First-principles data

Task: estimate the DFT-r2SCAN result for Cu substituting for Al at the Σ3 (111)[1-10] symmetric tilt grain boundary in CsCl-type RhAl (substituting on the most compressed Al site, one solute atom per 0.61 nm²) (remark: not checked against measurements).
Answer: solute binding energy relative to a substitutional site in bulk RhAl, negative if bound 0.15 eV

Task: estimate the DFT-PBEsol result for Rh-site S at the coincidence interface of RhAl(110) on O-terminated α-quartz SiO$_{2}$(0001) (one solute atom per 1.25 nm², matched at 10:6 surface cells, rotated by 0°, SiO2 strained by 0.9% and -1.1%) (remark: not checked against measurements; an idealized interface, with no sites tried inside the SiO2; the partner has distorted).
Answer: solute binding energy at the most stable site relative to a substitutional site in bulk RhAl, negative if bound -5.55 eV